First-principles data

Crystal & Space group & Case & Method & ΔE$_f$ [eV per atom] \\
\hline
Mg$_5$O$_4$Te & #113 & - & r2SCAN & -2.4 \\
GeMg$_{10}$Te$_{12}$ & #143 & - & r²SCAN+rVV10 & -0.9 \\
KLiBaSrH6 & F-43m & - & r2SCAN & -0.4 \\
Mg15BeSi16As24P8 & P1 & - & r²SCANh & -0.4 \\
In$_{20}$Nb$_7$Zr & #25 & - & r2SCAN & -0.2 \\
Co$_2$Fe$_3$ & #166 & - & r2SCAN & -0.2 \\
Se$_4$SiZn$_2$ & #82 & - & r²SCAN+rVV10 & -0.7 \\
InAl2As3 & Cc & - & HSE06+D3 & -0.5 \\
Au$_4$N$_7$Ti$_{10}$ & #164 & ISPIN = 1 & r2SCAN & -1.5 \\
CoRuTa$_2$ & #225 & - & r2SCAN & -0.2 \\
GeO$_6$Sr$_2$Ti & #123 & - & LDA & -3.1 \\
Mn$_2$O$_{12}$SnTi$_3$ & #12 & - & r²SCAN+U & -2.1 \\
Mg$_5$NiO$_6$ & #38 & - & r²SCAN+U & -2.7 \\
Nb2Si3Te & P4mm & - & r2SCAN & -0.5 \\
melilite-type Be$_2$O$_7$SiY$_2$ & - & - & r2SCAN & -3.4 \\
Mg3V2O8 & Cmce & - & HSEsol & -2.7 \\
Ni2Mn2Th5N9 & I4/mmm & - & r²SCAN+rVV10 & -1.3 \\
Ni7Ir3 & C2/m & - & r2SCAN & 0.0 \\
Ca$_2$O$_5$Sc$_2$ & #63 & - & PBE0 & -3.4 \\
Te$_4$TiW & #11 & - & r²SCAN+rVV10 & -0.4 \\
As$_6$Mg$_4$Rh$_7$ & #229 & - & revTPSS & -0.7 \\
B$_2$KO$_6$Ta & #31 & - & r2SCAN & -2.8 \\
Na4W11Si18 & I4/mmm & - & r²SCAN+rVV10 & -0.2 \\
LiPtSb2 & P-3m1 & - & r2SCAN & -0.6 \\